Relaxed structures from a DFT study of an N dangling bond (backed by two Si) near the interface of Si3N4 on GaN(1-100)

They can include metastable forms and reference structures, such as a clean host or a free molecule. Learned potentials proposed many of the starting structures, and made any amorphous part.

A reaction's end (Ga80H19N150Si50, net moment 1 μB), relaxed in r2SCAN:
299
Lattice="12.7344 0 0 0 10.3688 0 -0.7444 -0.0573 24.4299" pbc="T T T"
H 7.703 9.91 0.003
Ga 4.688 2.42 0.464
Ga 10.943 2.44 0.532
Ga 7.786 2.591 0.462
N 4.554 4.465 0.54
N 1.417 9.607 0.618
Ga 1.469 2.522 0.675
N 1.294 4.564 0.701
N 7.69 4.606 0.709
N 10.842 9.688 0.694
N 10.828 4.457 0.758
Ga 1.274 7.687 0.913
Ga 10.835 7.723 0.935
Ga 4.548 7.752 0.933
N 4.732 9.692 0.862
Ga 7.709 7.714 0.968
N 7.767 9.652 0.988
N 9.342 1.948 1.548
Ga 12.538 10.332 1.524
N 3.097 1.928 1.613
N 12.542 1.917 1.563
N 6.257 1.992 1.593
Ga 2.951 5.133 1.585
Ga 3.027 10.336 1.642
Ga 9.354 0.011 1.74
Ga 6.101 5.127 1.695
Ga 9.277 5.136 1.747
Ga 12.444 5.141 1.7
Ga 6.218 0.055 1.801
N 2.909 7.084 1.758
N 6.099 7.063 1.842
N 9.281 7.075 1.88
N 12.413 7.099 1.855
Ga 12.521 2.54 3.441
Ga 9.339 2.556 3.449
N 2.968 4.513 3.449
N 12.524 9.718 3.426
Ga 3.023 2.559 3.454
Ga 6.182 2.572 3.464
N 6.126 4.51 3.519
N 12.491 4.491 3.519
N 2.974 9.698 3.478
N 9.304 4.495 3.555
Ga 2.935 7.735 3.573
Ga 6.126 7.752 3.623
Ga 12.476 7.76 3.625
N 6.165 9.713 3.593
N 9.355 9.714 3.557
Ga 9.31 7.752 3.65
N 1.398 1.932 4.374
N 4.592 1.931 4.418
N 7.762 1.933 4.418
N 10.935 1.926 4.397
Ga 1.37 5.141 4.41
Ga 4.533 5.156 4.436
Ga 1.374 10.348 4.384
Ga 4.55 10.349 4.445
Ga 10.961 10.347 4.427
Ga 10.909 5.143 4.466
Ga 7.715 5.155 4.467
N 1.351 7.098 4.486
N 4.521 7.108 4.498
N 7.71 7.105 4.531
N 10.9 7.097 4.537
Ga 7.762 10.354 4.475
Ga 1.385 2.56 6.239
N 1.373 9.702 6.231
Ga 4.572 2.572 6.266
Ga 7.749 2.568 6.273
Ga 10.934 2.554 6.261
N 1.379 4.512 6.259
N 4.55 4.522 6.277
N 7.721 4.514 6.296
N 10.91 4.504 6.3
Ga 1.362 7.743 6.306
Ga 10.905 7.74 6.347
Ga 4.538 7.754 6.321
Ga 7.719 7.75 6.344
N 4.542 9.709 6.274
N 7.751 9.704 6.289
N 10.95 9.698 6.267
Ga 6.147 -0.012 7.167
N -0.198 1.918 7.189
N 2.973 1.935 7.188
N 6.156 1.942 7.213
N 9.345 1.923 7.197
Ga -0.216 5.136 7.198
Ga 9.311 5.142 7.227
Ga 2.963 5.156 7.207
Ga 6.135 5.162 7.225
N 2.948 7.109 7.225
N 6.124 7.115 7.247
N 9.304 7.095 7.248
N 12.508 7.091 7.221
Ga -0.195 10.333 7.19
Ga 2.948 10.349 7.179
Ga 9.352 10.339 7.176
Ga -0.193 2.536 9.05
Ga 2.981 2.585 9.034
N -0.211 4.487 9.034
Ga -0.244 7.726 9.044
Ga 2.95 7.758 9.046
N -0.183 9.681 9.027
N 2.958 9.713 9.012
N 6.149 9.726 8.978
N 9.342 9.681 8.986
Ga 6.162 2.594 9.068
Ga 9.344 2.553 9.051
N 2.982 4.533 9.054
N 6.143 4.537 9.063
N 9.29 4.501 9.065
Ga 9.282 7.727 9.078
Ga 6.13 7.771 9.076
Ga 4.564 0.035 9.871
Ga 7.754 -0.016 9.874
Ga 10.909 5.096 9.947
N 10.888 7.048 9.936
N 1.35 7.093 9.945
Ga 10.933 10.29 9.91
N 1.417 1.91 9.991
N 7.759 1.946 9.999
N 10.947 1.876 9.968
N 4.553 1.994 10.01
Ga 1.376 5.134 9.962
Ga 4.574 5.177 10.017
Ga 7.707 5.157 10.043
N 4.532 7.129 9.982
N 7.691 7.108 10.038
Ga 1.395 10.324 9.993
N 7.756 9.687 11.641
N 4.612 9.782 11.643
N 10.897 4.401 11.75
Ga 1.295 7.737 11.748
N 10.945 9.587 11.69
Ga 1.457 2.526 11.835
Ga 10.973 2.458 11.824
N 1.405 4.47 11.785
Ga 10.828 7.646 11.758
Ga 4.486 7.824 11.782
Ga 7.798 2.6 11.86
Ga 4.564 2.676 11.873
N 4.607 4.623 11.885
N 7.656 4.552 11.905
Ga 7.648 7.763 11.895
N 1.43 9.694 11.854
Ga 6.223 0.053 12.544
N 6.172 1.975 12.65
N -0.306 6.962 12.625
Ga 9.358 10.149 12.622
N -0.098 1.85 12.747
Ga -0.239 4.963 12.703
N 2.853 7.106 12.705
Ga 3.135 -0.03 12.766
N 9.381 1.738 12.789
Ga 9.331 4.964 12.786
Ga 2.94 5.172 12.766
N 9.268 6.947 12.767
Ga -0.231 10.246 12.751
N 5.999 7.375 12.937
N 3.033 1.932 12.98
Ga 6.12 5.305 13.045
H 6.164 2.151 13.657
N 3.838 9.176 14.147
H 11.964 9.897 14.139
Si 2.668 7.989 14.229
N 8.964 9.209 14.213
N -0.327 4.041 14.341
Si -0.3 7.421 14.29
N 9.292 3.889 14.369
N 3.164 4.354 14.419
Si 9.277 7.551 14.444
Si 5.45 8.565 14.36
N 6.366 9.981 14.372
Si 9.577 2.198 14.508
Si -0.111 2.383 14.454
Si 2.911 2.667 14.65
N 1.053 8.452 14.608
N 6.019 5.006 14.995
N 10.882 7.518 14.961
N 11.163 1.781 15.127
Si 7.872 10.051 15.187
N 1.395 2.154 15.391
N 0.29 6.279 15.399
Si 4.475 4.431 15.526
N 8.421 6.334 15.496
H 11.165 0.861 15.553
N 8.576 1.242 15.626
N 2.874 7.154 15.691
N 4.273 2.659 15.81
Si -0.37 4.825 15.838
N 5.569 7.584 15.757
Si 9.172 4.692 15.853
H 10.94 7.304 15.95
Si 6.76 6.321 16.039
Si 1.267 7.437 16.084
H 7.322 3.52 16.433
N 10.77 4.858 16.51
N 7.681 9.052 16.547
Si 4.189 7.127 16.697
H 6.701 8.831 16.699
N 2.225 0.119 16.883
N 8.238 3.572 16.879
N 4.263 5.38 16.988
Si 1.609 1.763 17.134
H 1.581 4.865 17.092
N 0.639 4.506 17.218
Si 8.643 1.897 17.296
Si 4.419 2.246 17.477
N 0.771 8.019 17.549
H 9.901 9.776 17.564
Si 1.022 9.718 17.816
N 6.606 6.268 17.907
Si 8.53 9.476 17.945
N 12.031 9.957 17.926
N 4.774 0.611 18.051
N 2.837 2.53 18.13
Si 10.853 5.351 18.119
N 3.841 8.11 18.087
Si 3.415 9.854 18.109
N 7.738 0.677 18.298
N 0.234 2.014 18.282
N 10.096 2.13 18.276
N 5.605 3.298 18.259
Si 5.366 5.099 18.256
N 10.893 7.044 18.297
Si 12.069 8.22 18.464
Si 11.492 1.055 18.702
Si 0.367 3.726 18.717
H 2.318 6.215 18.823
Si 6.216 0.29 19.038
N 9.325 5.139 18.974
N 8.465 8.09 18.967
N 11.574 4.239 19.241
N 2.045 9.844 19.209
Si 6.866 7.521 19.278
Si 9.962 3.532 19.414
Si 9.534 6.847 19.392
Si 3.4 7 19.408
N 6.052 9.017 19.404
N 4.732 5.836 19.71
Si 2.744 2.9 19.843
Si 5.793 2.772 19.923
N 1.579 4.219 19.886
H 7.489 4.377 19.904
N -0.162 8.365 20.075
H 5.313 8.931 20.097
N 11.028 0.449 20.353
N 6.079 1.195 20.522
N 4.289 3.245 20.529
Si 1.47 8.939 20.511
N 6.947 3.857 20.598
N 2.789 7.819 20.81
H 3.552 0.301 20.944
N 9.462 2.843 20.941
H 3.985 10.06 20.933
N 2.131 1.778 20.979
H -0.622 3.332 20.954
N 9.975 6.885 21.011
N 6.871 7.222 21.002
Si 4.767 4.799 21.124
H 10.686 6.177 21.213
Si 11.863 9.503 21.165
H 7.006 6.263 21.286
N -0.601 2.491 21.522
Si 1.74 4.991 21.455
Si 10.624 1.703 21.551
N 0.685 9.8 21.798
Si 8.025 3.239 21.883
N 3.34 5.217 21.887
Si 0.985 2.302 22.16
Si 5.895 1.013 22.312
N 1.143 6.386 22.363
Si 9.785 7.823 22.392
Si 6.932 8.266 22.446
H 11.557 3.879 22.477
Si 2.609 7.447 22.509
N 10.981 9.055 22.537
N 1.223 3.908 22.649
N 8.514 9.027 22.644
N 5.57 4.841 22.697
N 5.746 9.589 22.688
N 7.127 2.108 22.919
N 8.444 4.608 22.861
N 11.449 4.821 22.862
N 2.672 9.162 23.134
N 10.15 1.32 23.194
N 4.444 1.261 23.328
Si 0.33 5.181 23.431
Si 4.064 5.287 23.443
Si 9.834 10.019 23.388
Si 1.215 10.078 23.379
Si 6.986 5.331 23.532
Si 4.173 9.928 23.532
N 1.034 1.388 23.577
Si 9.951 5.151 23.584
N 9.905 6.815 23.736
N 3.736 6.919 23.687
N 6.891 7.029 23.652
H 0.014 6.789 24.103

A reaction's end (Ga80H19N150Si50, net moment 1 μB), relaxed in r2SCAN:
299
Lattice="12.7344 0 0 0 10.3688 0 -0.7444 -0.0573 24.4299" pbc="T T T"
Ga 10.938 2.443 0.532
Ga 7.793 2.6 0.458
N 4.551 4.491 0.536
Ga 4.651 2.48 0.554
N 1.419 9.599 0.595
Ga 1.45 2.521 0.669
N 1.292 4.566 0.688
N 7.688 4.611 0.701
N 10.84 9.685 0.687
N 10.826 4.46 0.751
N 4.742 9.719 0.809
Ga 1.267 7.684 0.91
Ga 10.835 7.721 0.937
Ga 4.55 7.759 0.941
Ga 7.718 7.719 0.973
N 7.775 9.656 0.978
N 6.245 1.982 1.546
N 9.333 1.951 1.536
Ga 12.536 10.329 1.527
N 3.075 1.931 1.612
N 12.536 1.914 1.553
Ga 2.937 5.146 1.594
Ga 3.019 10.338 1.636
Ga 9.361 0.014 1.747
Ga 6.108 5.146 1.703
Ga 12.442 5.14 1.702
N 2.91 7.097 1.748
Ga 6.223 0.045 1.797
Ga 9.281 5.137 1.752
N 6.103 7.08 1.838
N 9.281 7.075 1.879
N 12.413 7.098 1.85
Ga 12.517 2.538 3.443
N 2.964 4.515 3.444
N 12.524 9.714 3.419
Ga 3.006 2.563 3.47
Ga 6.177 2.569 3.462
Ga 9.337 2.555 3.451
N 6.125 4.506 3.509
N 12.489 4.489 3.514
N 2.977 9.697 3.463
N 9.302 4.494 3.551
Ga 2.932 7.736 3.576
Ga 6.126 7.753 3.632
Ga 12.475 7.758 3.626
N 6.161 9.715 3.58
N 9.354 9.712 3.554
Ga 9.31 7.75 3.655
N 1.391 1.928 4.375
N 4.587 1.932 4.407
N 7.755 1.93 4.405
N 10.932 1.923 4.392
Ga 1.364 5.139 4.416
Ga 4.53 5.154 4.437
Ga 1.373 10.345 4.383
Ga 10.962 10.345 4.429
Ga 4.546 10.351 4.444
Ga 10.908 5.14 4.468
Ga 7.715 5.152 4.471
N 1.35 7.096 4.482
N 4.52 7.106 4.493
N 7.709 7.102 4.529
N 10.9 7.094 4.534
Ga 7.761 10.352 4.473
Ga 1.381 2.558 6.244
N 1.374 9.698 6.227
Ga 4.57 2.57 6.267
Ga 7.746 2.565 6.272
Ga 10.932 2.552 6.263
N 1.377 4.509 6.26
N 4.549 4.52 6.273
N 7.719 4.511 6.295
N 10.909 4.501 6.299
Ga 1.36 7.741 6.307
Ga 7.718 7.748 6.346
Ga 10.904 7.738 6.348
Ga 4.537 7.752 6.322
N 4.541 9.707 6.268
N 7.748 9.702 6.284
N 10.95 9.695 6.265
Ga 6.145 -0.014 7.166
N -0.202 1.915 7.191
N 2.972 1.932 7.187
N 6.154 1.939 7.21
N 9.341 1.92 7.194
Ga -0.218 5.134 7.199
Ga 9.31 5.14 7.228
Ga 2.961 5.154 7.207
Ga 6.133 5.16 7.225
N 2.947 7.107 7.223
N 6.123 7.113 7.245
N 9.304 7.092 7.248
N 12.507 7.088 7.221
Ga -0.196 10.331 7.189
Ga 2.947 10.347 7.178
Ga 9.351 10.337 7.174
Ga -0.194 2.534 9.05
Ga 2.98 2.583 9.034
Ga 9.342 2.552 9.049
N -0.213 4.485 9.036
Ga -0.245 7.725 9.043
Ga 2.949 7.756 9.045
N -0.183 9.679 9.027
N 2.957 9.711 9.012
N 6.148 9.724 8.977
N 9.341 9.679 8.985
Ga 6.16 2.592 9.066
N 2.982 4.532 9.055
N 6.141 4.535 9.064
N 9.29 4.499 9.067
Ga 9.282 7.726 9.077
Ga 6.129 7.77 9.074
Ga 4.563 0.035 9.869
Ga 7.753 -0.016 9.87
Ga 10.908 5.095 9.947
N 10.888 7.047 9.94
N 1.349 7.092 9.947
Ga 10.933 10.29 9.906
N 1.416 1.909 9.994
N 7.758 1.945 9.999
N 10.945 1.875 9.97
N 4.552 1.993 10.012
Ga 1.375 5.133 9.96
Ga 4.572 5.177 10.014
Ga 7.706 5.157 10.04
N 4.53 7.128 9.983
N 7.69 7.107 10.039
Ga 1.394 10.324 9.992
N 7.754 9.688 11.64
N 4.611 9.783 11.645
Ga 1.293 7.739 11.745
N 10.946 9.588 11.69
Ga 1.458 2.528 11.832
Ga 10.972 2.46 11.82
N 10.899 4.402 11.754
N 1.404 4.473 11.787
Ga 10.831 7.647 11.757
Ga 4.485 7.825 11.777
Ga 7.796 2.601 11.855
Ga 4.563 2.678 11.869
N 4.606 4.625 11.887
N 7.656 4.554 11.907
Ga 7.646 7.765 11.89
N 1.43 9.695 11.858
Ga 6.223 0.058 12.54
N -0.304 6.967 12.638
Ga 9.357 10.151 12.614
N 6.171 1.978 12.651
Ga -0.238 4.967 12.702
N 2.851 7.111 12.708
Ga -0.233 10.25 12.747
Ga 3.134 -0.028 12.764
N 9.382 1.739 12.79
N -0.097 1.855 12.753
Ga 9.331 4.966 12.781
Ga 2.939 5.175 12.761
N 9.268 6.948 12.769
N 5.996 7.38 12.94
N 3.032 1.934 12.985
Ga 6.12 5.306 13.035
H 6.164 2.155 13.657
H 11.966 9.897 14.138
Si 2.667 7.995 14.226
N 3.838 9.182 14.155
N 8.968 9.213 14.21
N -0.309 4.049 14.348
Si -0.301 7.429 14.301
N 9.298 3.891 14.369
N 3.159 4.359 14.419
Si 9.279 7.555 14.439
Si 5.452 8.567 14.352
N 6.367 9.984 14.372
Si 9.581 2.201 14.502
Si -0.109 2.387 14.454
Si 2.908 2.67 14.643
N 1.053 8.46 14.622
N 6.02 5.006 14.993
N 10.879 7.523 14.969
N 11.165 1.788 15.131
Si 7.874 10.053 15.18
N 1.398 2.154 15.4
N 0.281 6.296 15.429
H 11.168 0.857 15.533
Si 4.473 4.435 15.518
N 8.426 6.335 15.497
N 8.577 1.244 15.624
N 2.874 7.154 15.688
N 4.269 2.664 15.807
Si 9.178 4.695 15.849
Si -0.361 4.828 15.844
N 5.577 7.587 15.755
Si 6.764 6.317 16.026
H 10.932 7.291 15.954
Si 1.273 7.451 16.092
H 7.327 3.525 16.428
N 10.777 4.852 16.513
N 7.69 9.057 16.545
Si 4.194 7.128 16.681
H 6.716 8.801 16.68
N 2.222 0.121 16.906
N 8.242 3.577 16.88
N 4.263 5.385 16.984
Si 1.609 1.771 17.136
H 1.589 4.871 17.102
N 0.65 4.504 17.228
Si 8.648 1.901 17.284
Si 4.42 2.249 17.463
N 0.797 8.029 17.574
H 9.91 9.777 17.57
Si 1.028 9.73 17.848
N 6.614 6.268 17.901
Si 8.537 9.475 17.94
N 12.039 9.957 17.936
N 4.778 0.604 18.015
N 2.848 2.52 18.149
Si 10.859 5.349 18.117
N 3.84 8.114 18.073
Si 3.425 9.849 18.093
N 5.607 3.3 18.244
Si 5.372 5.104 18.243
N 7.745 0.679 18.297
N 0.237 2.011 18.286
N 10.098 2.131 18.27
N 10.895 7.044 18.288
Si 12.072 8.216 18.455
Si 11.489 1.06 18.697
Si 0.374 3.722 18.724
H 2.329 6.207 18.801
Si 6.212 0.28 18.99
N 9.33 5.139 18.972
N 8.463 8.092 18.967
N 11.579 4.237 19.245
Si 6.862 7.519 19.268
N 2.074 9.855 19.254
Si 9.962 3.53 19.406
Si 9.535 6.848 19.384
Si 3.406 6.996 19.383
N 6.045 9.016 19.394
N 4.744 5.855 19.697
Si 5.788 2.794 19.905
Si 2.766 2.917 19.854
N 1.594 4.219 19.897
H 7.512 4.358 19.88
N -0.171 8.351 20.072
H 5.298 8.936 20.078
N 11.025 0.452 20.346
N 6.016 1.183 20.473
N 4.31 3.284 20.537
Si 1.458 8.886 20.509
H 1.995 0.883 20.604
N 6.96 3.853 20.579
N 2.801 7.807 20.792
N 9.446 2.835 20.924
H 12.068 3.332 20.949
N 2.123 1.811 20.99
N 9.973 6.885 21.004
N 6.864 7.229 20.999
Si 4.774 4.833 21.117
H 10.677 6.17 21.209
Si 11.854 9.506 21.154
H 7.008 6.271 21.283
Si 10.6 1.699 21.549
Si 1.745 4.996 21.454
N -0.649 2.515 21.551
N 0.685 9.802 21.774
Si 8.024 3.244 21.869
N 3.345 5.263 21.885
Si 0.943 2.307 22.145
Si 5.946 0.984 22.218
N 1.142 6.387 22.354
Si 9.788 7.822 22.386
Si 6.949 8.257 22.444
H 3.613 1.59 22.462
H 11.55 3.883 22.472
Si 2.624 7.409 22.485
N 10.981 9.056 22.53
N 1.231 3.904 22.633
N 8.513 9.032 22.63
N 5.578 4.854 22.687
N 5.744 9.611 22.677
N 7.103 2.097 22.884
N 8.444 4.604 22.856
N 11.449 4.832 22.854
N 4.327 1.272 23.143
N 2.665 9.161 23.071
N 10.121 1.316 23.183
Si 0.326 5.18 23.427
Si 4.08 5.308 23.444
Si 9.833 10.018 23.389
Si 1.195 10.069 23.369
Si 6.993 5.336 23.531
Si 4.156 9.867 23.489
N 1.026 1.382 23.56
Si 9.954 5.153 23.584
N 9.894 6.818 23.73
N 3.762 6.947 23.68
N 6.893 7.034 23.651
H 0.009 6.779 24.097
H 6.991 9.867 24.427

A reaction's end (Ga80H19N150Si50, net moment 1 μB), relaxed in r2SCAN:
299
Lattice="12.7344 0 0 0 10.3688 0 -0.7444 -0.0573 24.4299" pbc="T T T"
H 7.703 9.909 0.003
Ga 4.688 2.42 0.463
Ga 10.943 2.439 0.532
Ga 7.786 2.59 0.462
N 4.554 4.465 0.54
N 1.417 9.606 0.617
Ga 1.469 2.521 0.675
N 1.294 4.564 0.7
N 7.69 4.605 0.709
N 10.842 9.687 0.694
N 10.828 4.456 0.758
Ga 1.274 7.686 0.913
Ga 10.835 7.722 0.935
Ga 4.549 7.751 0.933
N 4.732 9.691 0.862
Ga 7.71 7.713 0.968
N 7.767 9.651 0.988
N 9.342 1.948 1.547
Ga 12.538 10.331 1.523
N 3.097 1.927 1.612
N 12.542 1.917 1.562
N 6.257 1.991 1.593
Ga 2.951 5.132 1.585
Ga 3.027 10.335 1.641
Ga 9.354 0.01 1.74
Ga 6.101 5.126 1.695
Ga 9.277 5.135 1.747
Ga 12.444 5.14 1.7
Ga 6.218 0.054 1.8
N 2.909 7.083 1.757
N 6.099 7.062 1.842
N 9.281 7.074 1.88
N 12.413 7.098 1.855
Ga 12.521 2.539 3.441
Ga 9.339 2.555 3.449
N 2.968 4.512 3.448
N 12.524 9.717 3.426
Ga 3.023 2.558 3.454
Ga 6.182 2.571 3.464
N 6.126 4.51 3.519
N 12.491 4.49 3.519
N 2.974 9.697 3.478
N 9.304 4.494 3.555
Ga 2.935 7.734 3.573
Ga 6.126 7.751 3.623
Ga 12.477 7.759 3.625
N 6.165 9.712 3.593
N 9.355 9.713 3.557
Ga 9.31 7.751 3.65
N 1.399 1.931 4.374
N 4.592 1.93 4.418
N 7.762 1.932 4.417
N 10.936 1.925 4.397
Ga 1.37 5.14 4.41
Ga 4.533 5.155 4.436
Ga 1.375 10.347 4.384
Ga 4.55 10.348 4.445
Ga 10.961 10.346 4.427
Ga 10.909 5.142 4.466
Ga 7.715 5.154 4.467
N 1.351 7.097 4.486
N 4.521 7.107 4.498
N 7.71 7.104 4.531
N 10.9 7.096 4.537
Ga 7.762 10.353 4.475
Ga 1.385 2.559 6.238
N 1.373 9.701 6.231
Ga 4.572 2.571 6.266
Ga 7.749 2.567 6.273
Ga 10.934 2.554 6.261
N 1.379 4.511 6.259
N 4.55 4.521 6.276
N 7.721 4.514 6.296
N 10.911 4.503 6.3
Ga 1.362 7.742 6.306
Ga 7.719 7.749 6.344
Ga 10.905 7.739 6.347
Ga 4.538 7.753 6.321
N 4.542 9.708 6.273
N 7.751 9.703 6.289
N 10.951 9.697 6.266
Ga 6.147 -0.013 7.167
N -0.198 1.917 7.189
N 2.973 1.934 7.187
N 6.156 1.941 7.213
N 9.345 1.922 7.197
Ga -0.216 5.135 7.197
Ga 9.311 5.141 7.227
Ga 2.963 5.155 7.207
Ga 6.135 5.16 7.225
N 2.948 7.108 7.224
N 6.124 7.114 7.246
N 9.304 7.094 7.247
N 12.508 7.09 7.221
Ga -0.195 10.332 7.19
Ga 2.948 10.348 7.179
Ga 9.353 10.338 7.176
Ga -0.193 2.535 9.049
Ga 2.981 2.584 9.034
N -0.211 4.486 9.034
Ga -0.244 7.725 9.044
Ga 2.95 7.756 9.046
N -0.183 9.681 9.026
N 2.958 9.712 9.011
N 6.149 9.725 8.978
N 9.343 9.68 8.986
Ga 6.162 2.593 9.068
Ga 9.344 2.552 9.051
N 2.983 4.532 9.054
N 6.143 4.536 9.063
N 9.291 4.5 9.065
Ga 9.282 7.726 9.078
Ga 6.13 7.77 9.076
Ga 4.564 0.034 9.871
Ga 7.754 -0.017 9.874
Ga 10.909 5.095 9.947
N 10.888 7.047 9.936
N 1.35 7.092 9.945
Ga 10.934 10.289 9.91
N 1.417 1.909 9.991
N 7.76 1.945 9.999
N 10.947 1.875 9.968
N 4.553 1.993 10.01
Ga 1.377 5.133 9.962
Ga 4.574 5.176 10.016
Ga 7.707 5.156 10.043
N 4.532 7.128 9.982
N 7.691 7.107 10.038
Ga 1.395 10.323 9.993
N 7.756 9.686 11.641
N 4.613 9.781 11.643
N 10.898 4.4 11.749
Ga 1.295 7.736 11.748
N 10.945 9.586 11.69
Ga 1.458 2.525 11.834
Ga 10.973 2.458 11.823
N 1.405 4.469 11.785
Ga 10.828 7.645 11.757
Ga 4.486 7.823 11.781
Ga 7.798 2.599 11.86
Ga 4.564 2.675 11.872
N 4.607 4.622 11.884
N 7.657 4.551 11.905
Ga 7.648 7.762 11.895
N 1.43 9.693 11.854
Ga 6.223 0.052 12.544
N 6.172 1.974 12.65
N -0.306 6.962 12.624
Ga 9.358 10.148 12.622
N -0.098 1.849 12.747
Ga -0.239 4.962 12.703
N 2.853 7.105 12.705
N 9.382 1.737 12.788
Ga 9.331 4.963 12.785
Ga 2.941 5.171 12.765
N 9.268 6.946 12.767
Ga -0.231 10.246 12.751
Ga 3.136 10.338 12.766
N 5.999 7.374 12.937
N 3.033 1.931 12.98
Ga 6.12 5.304 13.045
H 6.164 2.15 13.657
N 3.838 9.175 14.147
H 11.964 9.896 14.139
Si 2.669 7.989 14.228
N 8.964 9.208 14.213
N -0.327 4.04 14.34
Si -0.3 7.42 14.29
N 9.292 3.888 14.369
N 3.164 4.353 14.418
Si 9.277 7.55 14.444
Si 5.451 8.564 14.36
N 6.367 9.98 14.372
Si 9.578 2.197 14.508
Si -0.111 2.382 14.454
Si 2.911 2.666 14.65
N 1.053 8.451 14.608
N 6.019 5.005 14.995
N 10.883 7.517 14.96
N 11.163 1.78 15.127
Si 7.872 10.05 15.187
N 1.395 2.153 15.391
N 0.291 6.278 15.399
Si 4.475 4.43 15.526
N 8.421 6.333 15.496
H 11.165 0.86 15.553
N 8.576 1.241 15.626
N 2.874 7.153 15.691
N 4.273 2.658 15.81
Si -0.37 4.824 15.838
N 5.569 7.583 15.757
Si 9.172 4.691 15.852
H 10.94 7.303 15.95
Si 6.76 6.32 16.039
Si 1.268 7.436 16.084
H 7.322 3.519 16.433
N 10.771 4.857 16.51
N 7.682 9.051 16.547
Si 4.19 7.126 16.696
H 6.702 8.829 16.698
N 2.226 0.118 16.883
N 8.239 3.572 16.879
N 4.263 5.379 16.987
Si 1.609 1.762 17.134
H 1.581 4.864 17.093
N 0.638 4.506 17.218
Si 8.643 1.896 17.295
Si 4.419 2.245 17.477
N 0.771 8.018 17.549
H 9.901 9.776 17.564
Si 1.022 9.717 17.815
N 6.606 6.267 17.907
Si 8.53 9.475 17.945
N 12.031 9.956 17.925
N 4.774 0.61 18.051
N 2.837 2.53 18.13
Si 10.853 5.35 18.118
N 3.841 8.109 18.087
Si 3.415 9.853 18.109
N 7.738 0.676 18.298
N 0.235 2.013 18.282
N 10.096 2.129 18.276
N 5.605 3.297 18.258
Si 5.366 5.098 18.256
N 10.894 7.043 18.296
Si 12.069 8.219 18.464
Si 11.493 1.054 18.701
Si 0.368 3.725 18.717
H 2.317 6.214 18.823
Si 6.217 0.288 19.038
N 9.325 5.138 18.974
N 8.466 8.09 18.968
N 11.575 4.238 19.241
N 2.045 9.842 19.208
Si 6.866 7.52 19.278
Si 9.962 3.531 19.413
Si 9.535 6.846 19.391
Si 3.399 6.998 19.408
N 6.052 9.015 19.404
N 4.731 5.835 19.71
Si 2.743 2.899 19.842
Si 5.793 2.77 19.923
N 1.579 4.218 19.886
H 7.489 4.376 19.903
N -0.162 8.364 20.075
H 5.312 8.93 20.094
N 11.027 0.448 20.353
N 6.08 1.194 20.522
N 4.289 3.244 20.529
Si 1.47 8.937 20.511
N 6.947 3.856 20.598
N 2.789 7.817 20.81
H 3.557 0.301 20.946
N 9.462 2.842 20.94
H 3.981 10.056 20.931
N 2.13 1.777 20.979
H -0.623 3.332 20.955
N 9.975 6.883 21.011
N 6.872 7.22 21.002
Si 4.767 4.798 21.124
H 10.687 6.176 21.212
Si 11.863 9.502 21.165
H 7.011 6.261 21.286
Si 10.623 1.702 21.55
N -0.602 2.491 21.52
Si 1.74 4.99 21.455
N 0.685 9.798 21.798
Si 8.025 3.238 21.883
N 3.339 5.213 21.888
Si 0.984 2.302 22.159
Si 5.895 1.012 22.311
N 1.143 6.385 22.363
Si 9.785 7.822 22.392
Si 6.932 8.265 22.446
H 11.556 3.878 22.477
Si 2.608 7.447 22.51
N 10.98 9.054 22.537
N 1.221 3.907 22.649
N 8.514 9.026 22.643
N 5.571 4.84 22.696
N 5.747 9.588 22.688
N 7.127 2.107 22.919
N 8.444 4.607 22.861
N 11.448 4.82 22.862
N 2.672 9.162 23.133
N 10.15 1.319 23.193
N 4.444 1.26 23.327
Si 0.33 5.18 23.431
Si 4.063 5.286 23.442
Si 9.833 10.018 23.387
Si 1.214 10.078 23.379
Si 6.986 5.33 23.531
Si 4.173 9.927 23.532
N 1.033 1.387 23.577
Si 9.95 5.15 23.584
N 9.905 6.814 23.736
N 3.737 6.918 23.686
N 6.892 7.028 23.651
H 0.012 6.787 24.103
